Simulation summary

Compound & Symmetry & System & Theory & Remark & Result \\
\hline
GaB2N2As & P3m1 & at 7.5 GPa & DFT (PBE) & - & DOS near EF (about ±0.2 eV) 0.045 states/eV per atom \\
MoNbS4 & - & free-standing 2D crystal, under an in-plane biaxial strain of +2% & MS2 & - & DOS near EF (about ±0.2 eV) 0.401 states/eV per atom \\
AlIr2Ti & P4/mmm & fixed TiCo2Al cell & DFT (LDA) & - & DOS near EF (about ±0.2 eV) 0.751 states/eV per atom; Fermi velocity averaged over the Fermi surface 3.374 10⁵ m/s \\
AuInSn2 & P-3m1 & - & DFT (PBEsol) & - & DOS near EF (about ±0.2 eV) 0.357 states/eV per atom; Fermi velocity averaged over the Fermi surface 9.271 10⁵ m/s \\
1T-TiTe2 & - & - & PBE+D3(BJ) & - & DOS near EF (about ±0.2 eV) 0.469 states/eV per atom; Fermi velocity averaged over the Fermi surface 4.632 10⁵ m/s; Drude plasma energy ħω_p averaged over directions 3.506 eV; ab-plane unscreened plasma frequency 3.973 eV; Drude plasma frequency for light polarized along c 2.307 eV; direction-averaged ρλ 20.24 10⁻¹⁶ Ω m² \\
WTiGe & P-62m & pressure: 12 GPa & DFT (PBE) & - & DOS near EF (about ±0.2 eV) 0.860 states/eV per atom \\
NbRbF3 & Pm-3m & - & DFT (PBE) & - & DOS near EF (about ±0.2 eV) 1.231 states/eV per atom \\
SnGeSi & C2/m & -0.5% (001) biaxial strain & DFT (PBEsol) & - & DOS near EF (about ±0.2 eV) 0.094 states/eV per atom; strain energy 0.558 meV/atom; ⟨σ∥⟩ (tension positive) -0.590 GPa \\
NiCo2Ru & P4/mmm & - & DFT (PBEsol) & not the ground state & DOS near EF (about ±0.2 eV) 1.440 states/eV per atom; Fermi velocity averaged over the Fermi surface 2.643 10⁵ m/s; DOS spin polarization near EF -33.10 %; largest atomic spin magnetic moment 1.102 μB; Drude plasma energy ħω_p averaged over directions 6.074 eV; ab-plane unscreened plasma frequency 6.466 eV \\
W2Si3 & Fmmm & - & DFT (PBE) & - & DOS near EF (about ±0.2 eV) 0.496 states/eV per atom \\
Mn2CoNi & P2/m & -2.4% biaxial strain in the (001) plane & DFT (r2SCAN) & - & DOS near EF (about ±0.2 eV) 1.413 states/eV per atom; Fermi velocity averaged over the Fermi surface 2.912 10⁵ m/s \\
InAg2 & Cm & - & DFT (PBEsol) & - & DOS near EF (about ±0.2 eV) 0.250 states/eV per atom \\
Ir3AgPt & R3m & fixed PtAgCu3 cell & r2SCAN+rVV10 & - & DOS near EF (about ±0.2 eV) 0.926 states/eV per atom \\
RuMo & P-6m2 & +1.6% (0001) biaxial strain & DFT (PBE) & - & DOS near EF (about ±0.2 eV) 1.060 states/eV per atom; Fermi velocity averaged over the Fermi surface 4.440 10⁵ m/s; ⟨σ∥⟩ (tension positive) 7.857 GPa \\
Cu2NiCo & P4mm & -1.2% (001) biaxial strain & DFT (PBEsol) & - & DOS near EF (about ±0.2 eV) 0.711 states/eV per atom; Fermi velocity averaged over the Fermi surface 3.512 10⁵ m/s; DOS spin polarization near EF -48.97 %; largest atomic spin magnetic moment 1.552 μB \\
NiFeSbI & P3m1 & - & DFT (PBEsol) & - & DOS near EF (about ±0.2 eV) 1.008 states/eV per atom; Fermi velocity averaged over the Fermi surface 2.275 10⁵ m/s; DOS spin polarization near EF -34.33 %; largest atomic spin magnetic moment 1.082 μB \\